[Boltzmann equation in r²SCAN+rVV10] monoclinic NiPSe3 [C2/m, no. 12]: fraction of the phonon thermal conductivity carried by interband tunneling at 300 K (r2SCAN BTE) = 1.68 %, mean relative phonon linewidth at 300 K (dispersion-corrected r2SCAN) = 1.0 %
[derived from HSE06 and from r²SCAN's bands fitted to HSE06's (with spin-orbit coupling)] orthorhombic GaInO4Zn [Imma, no. 74], temperature: 300, bands: hse06, carriers: electrons, doping: 19: calculated band gap with SOC = 3.38 eV; vs experiment: GaInO4Zn (phase not stated): band gap = 3.4 eV
[r²SCAN+rVV10] rhombohedral CsGe7P15 [R3m, no. 160], (11-20) slab (remark: may be polar): E_surf = 0.81 J m-2
[PBE0] rhombohedral B6Ba6O18SrTh [R-3, no. 148]: formation energy from the elements = -3.00 eV/atom
[DFT (PBEsol)] Ti2WRe [Fm-3m], (110) surface: work function φ = 4.75 eV
[r²SCAN+rVV10] tetragonal MnO8PTb2 [I-4m2, no. 119]: cell volume per atom = 12.5 Å³ per atom
[DFT (r2SCAN)] ScGa [Cmcm]: formation energy from the elements = -0.68 eV/atom
[r²SCAN+rVV10] orthorhombic Be3Se2Te [Cmc21, no. 36]: magnetization M = 0.00 Bohr magnetons per atom